amorphous 2:1:1 indium-gallium-zinc oxide, O atom (of a hydroxyl; neighbours Ga at 1.89 Å (which has 4 O), Zn at 2.17 Å (5 O), In at 2.19 Å (5 O); H at 1.012 Å; 1.01 Å from the defect) at interstitial H (charge +1; as a hydroxyl; nearest metals Ga at 2.5 Å, In at 2.6 Å, In at 2.6 Å, Zn at 2.8 Å and In at 2.9 Å) by HSE06 on r²SCAN geometries (remark: such values missed their lab check; a learned potential made the glass) -> ¹⁷O quadrupole coupling C_Q (eQV_zz/h) -4.61 MHz, EFG asymmetry parameter η 0.84
In-Ga-O in the amorphous phase (In:Ga at. ratio 1:1), O atom (bonded to 1 In and 2 Ga; 3.96 Å from the defect) at an O vacancy holding one H (charge -1; as H on metal; the missing O was bonded to 4 In; nearest metals In at 2.1 Å, In at 2.3 Å, In at 2.3 Å, In at 2.6 Å and Ga at 3.1 Å) by HSE06 on r²SCAN geometries (remark: such values missed their lab check; a learned potential made the glass; it may ionize in a larger cell; metals trap two of the electrons, and in HSE06 such forms are almost never as stable as charge +1) -> ¹⁷O quadrupole coupling C_Q (eQV_zz/h) 6.35 MHz
amorphous 3:1:2 indium-gallium-zinc oxide, O atom (bonded to 1 In and 3 Zn; 3.39 Å from the defect) at an O vacancy holding one H (charge +1; as H on metal; the missing O was bonded to 1 In, 1 Ga and 2 Zn; nearest metals Zn at 2.0 Å, Zn at 2.0 Å, In at 2.5 Å, Ga at 2.9 Å and Ga at 3.2 Å) by LAK on r²SCAN geometries (remark: such values missed their lab check; a learned potential made the glass) -> ¹⁷O quadrupole coupling C_Q (eQV_zz/h) 2.00 MHz
amorphous 1:3:6 indium-gallium-zinc oxide, O atom (bonded to 1 Ga and 3 Zn at 1.82 to 2.25 Å), defect-free, quenched sample 2 by LAK on r²SCAN geometries (remark: such values missed their lab check; a learned potential made the glass) -> ¹⁷O quadrupole coupling C_Q (eQV_zz/h) 3.57 MHz
In-Zn-O in the amorphous phase (In:Zn at. ratio 5:1), O atom (bonded to 3 In at 2.02 to 2.18 Å), defect-free, quenched sample 1 by DFT-r2SCAN (remark: such values missed their lab check; a learned potential made the glass) -> ¹⁷O quadrupole coupling C_Q (eQV_zz/h) 4.68 MHz, EFG asymmetry parameter η 0.73
amorphous 1:2:1 indium-gallium-zinc oxide, O atom (bonded to 1 In and 2 Ga; 3.74 Å from the defect) at an O vacancy (charge +2; the missing O was bonded to 2 Ga and 1 Zn; nearest metals Zn at 2.1 Å, Ga at 2.7 Å, Ga at 2.9 Å, Ga at 3.3 Å and Ga at 3.3 Å) by DFT-r2SCAN (remark: such values missed their lab check; a learned potential made the glass; includes a lasting rearrangement of the glass) -> ¹⁷O quadrupole coupling C_Q (eQV_zz/h) 5.61 MHz, EFG asymmetry parameter η 0.21
amorphous form of In₂O₃, O atom (bonded to 4 In; 3.28 Å from the defect) at an O vacancy holding one H (charge +1; as H on metal; the missing O was bonded to 3 In; nearest metals In at 2.3 Å, In at 2.7 Å, In at 2.8 Å, In at 2.8 Å and In at 3.6 Å) by LAK on r²SCAN geometries (remark: such values missed their lab check; a learned potential made the glass) -> ¹⁷O quadrupole coupling C_Q (eQV_zz/h) -2.10 MHz
amorphous 5:1:6 indium-gallium-zinc oxide, O atom (bonded to 1 In, 1 Ga and 2 Zn; 3.15 Å from the defect) at interstitial H (charge -1; as a hydroxyl; nearest metals Zn at 2.4 Å, Zn at 2.5 Å, In at 2.5 Å, Zn at 2.5 Å and In at 2.9 Å) by LAK on r²SCAN geometries (remark: such values missed their lab check; a learned potential made the glass; metals trap two of the electrons, and in HSE06 such forms are almost never as stable as charge +1; includes a lasting rearrangement of the glass) -> ¹⁷O quadrupole coupling C_Q (eQV_zz/h) -2.22 MHz
amorphous 2:1:3 indium-gallium-zinc oxide, O atom (bonded to 1 In, 1 Ga and 1 Zn; 2.82 Å from the defect) at an O vacancy holding one H (charge -1; as H on metal; the missing O was bonded to 2 In, 1 Ga and 1 Zn; nearest metals In at 2.1 Å, Zn at 2.1 Å, Ga at 2.1 Å, In at 2.2 Å and Zn at 3.3 Å) by DFT-r2SCAN (remark: such values missed their lab check; a learned potential made the glass; metals trap two of the electrons, and in HSE06 such forms are almost never as stable as charge +1; includes a lasting rearrangement of the glass; the sign means little, as η is near 1) -> ¹⁷O quadrupole coupling C_Q (eQV_zz/h) -2.69 MHz, EFG asymmetry parameter η 0.96
underdense amorphous InGaZnO₄ of density 4.75 g/cm³, O atom (neighbours Ga at 1.81 Å (which has 4 O), Zn at 1.86 Å (3 O), In at 2.44 Å (4 O); 3.69 Å from the defect) at an O vacancy holding one H (charge -1; as H on metal; the missing O was bonded to 2 In and 1 Ga; nearest metals Ga at 1.7 Å, In at 2.6 Å, Ga at 3.2 Å, Zn at 3.3 Å and In at 3.5 Å) by HSE06 on r²SCAN geometries (remark: such values missed their lab check; a learned potential made the glass; it may ionize in a larger cell; metals trap two of the electrons, and in HSE06 such forms are almost never as stable as charge +1) -> ¹⁷O quadrupole coupling C_Q (eQV_zz/h) -6.87 MHz, EFG asymmetry parameter η 0.42
Ga-Zn-O in the amorphous phase (Ga:Zn at. ratio 5:1), O atom (neighbours Ga at 1.88 Å (which has 4 O), Ga at 1.91 Å (6 O), Zn at 1.94 Å (4 O); 2.53 Å from the defect) at interstitial H (charge -1; as H on metal; nearest metals Ga at 1.5 Å, Ga at 2.0 Å, Ga at 3.2 Å, Zn at 3.3 Å and Ga at 3.6 Å) by LAK on r²SCAN geometries (remark: such values missed their lab check; a learned potential made the glass; usually not the lowest form at this charge; includes a lasting rearrangement of the glass) -> ¹⁷O quadrupole coupling C_Q (eQV_zz/h) 5.64 MHz, EFG asymmetry parameter η 0.33
amorphous 5:1:3 indium-gallium-zinc oxide, O atom (bonded to 2 In and 2 Zn; 3.00 Å from the defect) at an O vacancy holding one H (charge -1; as H on metal; the missing O was bonded to 1 Ga and 2 Zn; nearest metals Zn at 2.0 Å, Zn at 2.0 Å, Ga at 2.1 Å, In at 2.6 Å and Ga at 3.3 Å) by HSE06 on r²SCAN geometries (remark: such values missed their lab check; a learned potential made the glass; metals trap two of the electrons, and in HSE06 such forms are almost never as stable as charge +1) -> ¹⁷O quadrupole coupling C_Q (eQV_zz/h) 2.61 MHz
amorphous 1:1:4 indium-gallium-zinc oxide, O atom (bonded to 4 Zn at 1.97 to 2.08 Å), defect-free, quenched sample 1 by LAK on r²SCAN geometries (remark: such values missed their lab check; a learned potential made the glass) -> ¹⁷O quadrupole coupling C_Q (eQV_zz/h) -2.35 MHz
amorphous 2:2:1 indium-gallium-zinc oxide, O atom (bonded to 1 In, 1 Ga and 2 Zn; 2.98 Å from the defect) at interstitial H (charge -1; as a hydroxyl; nearest metals In at 2.5 Å, In at 2.7 Å, Ga at 2.8 Å, In at 2.8 Å and In at 2.9 Å) by HSE06 on r²SCAN geometries (remark: such values missed their lab check; a learned potential made the glass; metals trap two of the electrons, and in HSE06 such forms are almost never as stable as charge +1) -> ¹⁷O quadrupole coupling C_Q (eQV_zz/h) 2.54 MHz
amorphous form of Ga₂O₃, O atom (bonded to 3 Ga at 1.83 to 1.99 Å) (the highest in coupling of 3 such), defect-free, quenched sample 2 by r²SCAN with semicore states (remark: such values missed their lab check; a learned potential made the glass) -> ¹⁷O quadrupole coupling C_Q (eQV_zz/h) 6.98 MHz
amorphous 1:4:1 indium-gallium-zinc oxide, O atom (bonded to 2 Ga and 1 Zn at 1.83 to 1.90 Å), defect-free, quenched sample 2 by DFT-r2SCAN (remark: such values missed their lab check; a learned potential made the glass) -> ¹⁷O quadrupole coupling C_Q (eQV_zz/h) 4.80 MHz, EFG asymmetry parameter η 0.34
Ga-Zn-O in the amorphous phase (Ga:Zn at. ratio 1:5), O atom (bonded to 4 Zn at 1.91 to 2.02 Å) (the higher in coupling of 2 such), defect-free, quenched sample 2 by r²SCAN with semicore states (remark: such values missed their lab check; a learned potential made the glass) -> ¹⁷O quadrupole coupling C_Q (eQV_zz/h) -1.60 MHz
amorphous 4:1:1 indium-gallium-zinc oxide, O atom (bonded to 1 In, 2 Ga and 1 Zn at 1.91 to 2.14 Å), defect-free, quenched sample 4 by r²SCAN with semicore states (remark: such values missed their lab check; a learned potential made the glass) -> ¹⁷O quadrupole coupling C_Q (eQV_zz/h) 1.74 MHz
In-Ga-O in the amorphous phase (In:Ga at. ratio 2:1), O atom (bonded to 3 In and 1 Ga at 2.05 to 2.24 Å), defect-free, quenched sample 1 by LAK on r²SCAN geometries (remark: such values missed their lab check; a learned potential made the glass) -> ¹⁷O quadrupole coupling C_Q (eQV_zz/h) -1.82 MHz
amorphous In-Zn oxide (In:Zn = 1:5), O atom (bonded to 1 In and 3 Zn; 3.55 Å from the defect) at an O vacancy holding two H (charge +2; as one H on metal and a hydroxyl; the missing O was bonded to 1 In and 3 Zn; nearest metals Zn at 1.9 Å, Zn at 2.2 Å, In at 2.3 Å, Zn at 2.8 Å and Zn at 3.1 Å) by LAK on r²SCAN geometries (remark: such values missed their lab check; a learned potential made the glass; the sign means little, as η is near 1) -> ¹⁷O quadrupole coupling C_Q (eQV_zz/h) 2.67 MHz
amorphous 1:3:2 indium-gallium-zinc oxide, O atom (bonded to 2 Ga and 1 Zn; 3.54 Å from the defect) at interstitial H (charge -1; as a hydroxyl; nearest metals Ga at 2.4 Å, Zn at 2.6 Å, In at 3.0 Å, Ga at 3.1 Å and Zn at 3.3 Å) by HSE06 on r²SCAN geometries (remark: such values missed their lab check; a learned potential made the glass; metals trap two of the electrons, and in HSE06 such forms are almost never as stable as charge +1; includes a lasting rearrangement of the glass) -> ¹⁷O quadrupole coupling C_Q (eQV_zz/h) -3.97 MHz
amorphous 2:1:2 indium-gallium-zinc oxide, O atom (bonded to 2 Ga and 1 Zn at 1.86 to 1.99 Å), defect-free, quenched sample 1 by DFT-r2SCAN (remark: such values missed their lab check; a learned potential made the glass; the sign means little, as η is near 1) -> ¹⁷O quadrupole coupling C_Q (eQV_zz/h) 3.97 MHz, EFG asymmetry parameter η 0.91
amorphous In-Ga-Zn oxide (In:Ga:Zn = 3:1:1), O atom (bonded to 2 In and 1 Ga; 2.41 Å from the defect) at interstitial H (charge -1; as a hydroxyl; nearest metals Ga at 2.3 Å, In at 2.5 Å, In at 2.5 Å, In at 2.8 Å and Ga at 2.9 Å) by DFT-r2SCAN (remark: such values missed their lab check; a learned potential made the glass; it may ionize in a larger cell; metals trap two of the electrons, and in HSE06 such forms are almost never as stable as charge +1; includes a lasting rearrangement of the glass; the sign means little, as η is near 1) -> ¹⁷O quadrupole coupling C_Q (eQV_zz/h) -5.06 MHz, EFG asymmetry parameter η 0.95
amorphous 1:1:2 indium-gallium-zinc oxide, O atom (bonded to 2 In and 1 Ga; 2.91 Å from the defect) at an O vacancy (charge +2; the missing O was bonded to 1 In, 1 Ga and 2 Zn; nearest metals Zn at 2.4 Å, In at 2.4 Å, Zn at 2.6 Å, Ga at 2.8 Å and Ga at 3.6 Å) by HSE06 on r²SCAN geometries (remark: such values missed their lab check; a learned potential made the glass; includes a lasting rearrangement of the glass) -> ¹⁷O quadrupole coupling C_Q (eQV_zz/h) -5.36 MHz